Calculated properties

crystal  space group  functional  result
trigonal Al<sub>2</sub>CaGe<sub>2</sub>Zn<sub>2</sub>  P-3m1  r2SCAN  intraband plasma energy at the r2SCAN level 3.14 eV; r2SCAN resistivity of a square wire of width 8 nm at 300 K 44.3 μΩ·cm; electrical resistivity due to phonon scattering at 77 K, calculated with Ziman's formula and the r2SCAN functional 7.05 μΩ·cm; Drude relaxation time at 300 K (r2SCAN) 13.3 fs; temperature coefficient of resistivity (TCR) due to electron-phonon scattering at 300 K, calculated with r2SCAN 0.353 % per K; ratio of the largest to the smallest principal resistivity 808.02
Mo5P4Te2  R3m  r²SCAN+D4  formation energy -0.58 eV per atom
monoclinic O<sub>4</sub>SeTi  C2/c  r²SCAN+D4  bulk modulus 68 GPa
trigonal CaMg<sub>2</sub>P<sub>2</sub>  P-3m1  r2SCAN  cell volume per atom 21.5 A^3/atom